DFT results

| Crystal | Space group | System | Theory | Remark | E_form [eV per atom] | measured |
|---|---|---|---|---|---|---|
| Bi3Sb3SeS2Te6 | #8 | - | revPBE+D3(BJ) | doubtful: it includes the strain energy of another functional's geometry | -0.27 | - |
| ZrHf5C3N3 | Cm | - | DFT-PBEsol | - | -1.67 | - |
| HfSn3Zr4S16 (hafnium tin zirconium sulfide) | #12 | - | PBE+D3(BJ) | - | -1.18 | - |
| Y3TiCd5Si6 (yttrium titanium cadmium silicide) | #157 | - | DFT (r2SCAN) | doubtful: it includes the strain energy of another functional's geometry | -0.30 | - |
| CdSeO4 (cadmium selenate) | #31 | - | DFT-PBE | - | -0.84 | CdSeO4 (phase not stated): formation enthalpy = -633 kJ/mol (single crystal, 298 K) |
| NaLiNb2O6 | R3 | - | DFT-PBE | - | -2.52 | - |
| Pb4SnSeTe4 | #160 | - | DFT-PBE | - | -0.41 | - |
| Al2PbGeI2 | #156 | - | PBE+D3(BJ) | - | -0.22 | - |
| In2Al2AsSb3 | #25 | - | MACE-MPA-0 (machine-learned potential) | - | -0.18 | - |
| KMnS2 (potassium manganese sulfide) | #15 | - | SevenNet-0 (machine-learned potential) | - | -0.88 | - |
| Si2CSn | #8 | - | DFT-PBEsol | - | 0.45 | - |
| ZnCdIn4O8 (zinc cadmium indium oxide) | #216 | - | DFT-PBEsol | - | -1.55 | - |
| Pb2MoWO8 (lead molybdenum tungsten oxide) | #82 | - | DFT (r2SCAN) | - | -2.05 | - |
| W4SeTe7 | Pm | sheet, 1 layer | DFT (LDA) | doubtful: it includes the strain energy of another functional's geometry | -0.03 | - |
| rock salt magnesium sulfide | - | - | MACE-MPA-0 (machine-learned potential) | - | -1.43 | formation enthalpy = -347 kJ/mol (298 K) |
| NbWTi2O8 (niobium tungsten titanium oxide) | #6 | - | r2SCAN+rVV10 | doubtful: it includes the strain energy of another functional's geometry | -2.86 | - |
| ordered ZrSe1.5S0.5 | #8 | - | optB86b-vdW | doubtful: it includes the strain energy of another functional's geometry | -1.46 | - |
| TiS2 (titanium disulfide) | #164 | freestanding sheet, 1 layer | MACE-MPA-0 (machine-learned potential) | doubtful: it includes the strain energy of another functional's geometry | -1.28 | - |
| SnSi2CGe2 | #44 | - | PBEsol+D3(BJ) | doubtful: it includes the strain energy of another functional's geometry | 0.36 | - |
| CaAgP (calcium silver phosphide) | #189 | - | PET-MAD-S 1.6 (machine-learned potential) | - | -0.88 | - |
| Ga6As5N | #157 | - | DFT (LDA) | doubtful: it includes the strain energy of another functional's geometry | -0.31 | - |
| GeCr2SiTe6 | #146 | freestanding sheet, 1 layer | r2SCAN+rVV10 | doubtful: it includes the strain energy of another functional's geometry | -0.24 | - |
| HfZr3Si3Ge | Pm | - | PET-OMAD-S (machine-learned potential) | - | -0.96 | - |
| VSnSe4 (vanadium tin selenide) | #10 | - | PET-OMat-S (machine-learned potential) | doubtful: it includes the strain energy of another functional's geometry | -0.44 | - |
| Si3H | P-3m1 | - | rev-vdW-DF2 | - | 0.04 | - |
| pyrite-type rhodium ditelluride | - | - | DFT-PBEsol | - | -0.45 | - |
| intermetallic NbMo2 | #164 | - | DFT (r2SCAN) | - | -0.09 | - |
| Y3I2Cl | - | freestanding sheet | DFT (r2SCAN) | - | -1.34 | - |
| HfTaSe4 (hafnium tantalum selenide) | #10 | - | DFT (LDA) | - | -1.06 | - |
| Al5PSb3As | Cm | - | PET-OMat-S (machine-learned potential) | - | -0.28 | - |
| Hf3ZrN4Cl4 | #8 | - | optB88-vdW | doubtful: it includes the strain energy of another functional's geometry | -2.22 | - |
| Pt2SSeTe2 | #156 | - | PET-OMat-S (machine-learned potential) | - | -0.37 | - |